| Compound | Space group | Case | Method | Remark | Result | experimental value |
|---|---|---|---|---|---|---|
| PbNCSCl | P21/m | - | DFT (LDA) | - | formation enthalpy -0.43 eV/atom | - |
| diamond-cubic Ge | Fd-3m | (111) surface, 19.5 Å film, hydrogen-capped | DFT (LDA) | - | ionization potential (IP) 4.44 eV | - |
| LiPt6Pd intermetallic | P4/mmm, tetragonal | neutral Pt vacancy (V_Pt) (next to 4 Pd and 8 Pt), 32-atom cell, from the pure elements | PET-OMAD-S (machine-learned potential) | - | energy of formation 1.44 eV | - |
| Cd2Hg2Cl3I5 | Pmm2 | neutral I interstitial, 24-atom cell | PBE+D3(BJ) | - | maximum host-atom displacement 1.966 Å | - |
| cadmium selenide (CdSe) | - | slab model of the (10-10) surface, about 8 Å thick | rVV10 | - | EA 4.62 eV | - |
| NbMoAl10 | R-3 | - | rev-vdW-DF2 | doubtful: it includes the strain energy of another functional's geometry | formation enthalpy -0.23 eV/atom | - |
| defect chalcopyrite CdIn2Se4 | - | - | DFT-PBE | - | elastic stiffness constant C44 19.62 GPa | - |
| orthorhombic RuB2 | - | neutral H at an interstitial site (H_i), 24-atom cell, B-rich | PET-MAD-S 1.6 (machine-learned potential) | - | energy of formation 1.47 eV | - |
| ThAgPO | - | slab model of the (100) surface, about 8 Å thick (on the ordered crystal's own axes) | r2SCAN+SOC | - | EA 3.08 eV | - |
| KBiS2 | P4/mmm | (110) surface, 11.8 Å film | DFT-PBEsol | - | ionization potential (IP) 4.39 eV | - |
| titanium niobium nitride (TiNbN2) | P-6m2, hexagonal | (11-20) surface plane, 8.7 Å film | DFT-r2SCAN | - | vacuum work function 4.02 eV | - |
| CdZn4STe4 | Imm2, orthorhombic | - | DFT-PBE | - | lowest Γ-point phonon frequency excluding acoustic modes (imaginary reported as negative) 41.12 1/cm | - |
| magnesium lead oxide (Mg2PbO4) | Fd-3m, cubic | - | DFT-PBE | - | formation enthalpy -1.95 eV/atom | - |
| aluminum indium gallium nitride (Al2InGa9N12) | Cm, monoclinic | - | SevenNet-0 (machine-learned potential) | - | v_L (polycrystal) 7.222 km s⁻¹; polycrystalline transverse sound velocity 3.957 km s⁻¹; Debye temperature (elastic) 576.2 K | - |
| theta-Al2O3(001) | C2/m, monoclinic | 16.4 Å film | PET-OMAD-S (machine-learned potential) | - | specific surface energy 1.68 J m-2 | Al2O3 (phase not stated): mean surface energy = 0.905 J/m² (face) |
| V2ZnAl | P4/mmm | (110) surface, 7.3 Å film | DFT-PBEsol | - | ⟨d_NN⟩ 2.541 Å; film thickness t from the outermost nuclear positions 5.801 Å; shortest interatomic distance 2.485 Å | - |
| vulcanite (CuTe) | Pmmn, orthorhombic | - | PBE+D3(BJ) | - | calculated energy gap 0.00 eV | - |
| CsRbTiF6 | P3m1 | (11-20) surface, 12.1 Å film | DFT-PBEsol | - | calculated energy gap 4.53 eV | - |
| gallium aluminum oxide (GaAl3O6) | R3, rhombohedral | Sn replacing Ga (Sn_Ga), 1 in 4 | PW91 | - | M_tot per cell 0.926 Bohr magnetons; maximum spin magnetic moment on a single atom 0.256 Bohr magnetons | - |
| B1 PbTe | - | - | DFT-PBEsol | - | calculated widest band gap in the vicinity of the Fermi level 0.735 eV; calculated occupied-unoccupied gap 0.735 eV | band gap = 0.31 eV (rock salt, 300 K) |
| silver palladium oxide (Ag2PdO2) | Immm, orthorhombic | (010) surface plane, 11.4 Å film | DFT-r2SCAN | - | ⟨d_NN⟩ 2.138 Å; film thickness t from the outermost nuclear positions 9.123 Å; shortest interatomic distance 2.041 Å | - |
| Al4AsSb3(010) | Cm, monoclinic | 8.6 Å film | DFT-PBEsol | - | specific surface energy 0.63 J m-2 | - |
| palladium nickel silicide (PdNiSi2) | P21/m, monoclinic | (010) surface plane, 10.2 Å film | DFT-PBEsol | - | vacuum work function 4.84 eV | - |
| Ni2In3 intermetallic | P-3m1, trigonal | (0001) surface plane, 16.1 Å film | DFT-PBEsol | - | density of states N(E) averaged over approximately E_F ± 0.2 eV 0.410 states/eV per atom | - |